PtPdNi2 (R-3m) was studied in SevenNet-0 (machine-learned potential), where its K<sub>0</sub> equals 206 GPa.
Within EAM (force field), Ta<sub>3</sub>Mo<sub>2</sub> (I4/mmm) is found to have a K<sub>0</sub> of 211 GPa.
Within PBEsol, BeAg2SiTeSe3 (P1, no. 1) is found to have a K<sub>0</sub> of 61 GPa.
Mn<sub>8</sub>Ga<sub>3</sub>Ge (Amm2) was studied in SevenNet-l3i5 (machine-learned potential), where its K<sub>0</sub> equals 166 GPa.
Within HSE06+D3(BJ), SrCaSCl<sub>2</sub> (P2/m) is found to have a K<sub>0</sub> of 28 GPa.
Within SevenNet-l3i5 (machine-learned potential), Pt5Al (C2/m) is found to have a K<sub>0</sub> of 233 GPa.
Within LDA, MgCd<sub>2</sub>ZnS<sub>3</sub>Te (Pm) is found to have a K<sub>0</sub> of 65 GPa.
FeCuSb<sub>2</sub>Te<sub>2</sub> (Pmc2<sub>1</sub>) was studied in r2SCAN (remark: not the ground state), where its K<sub>0</sub> equals 49 GPa.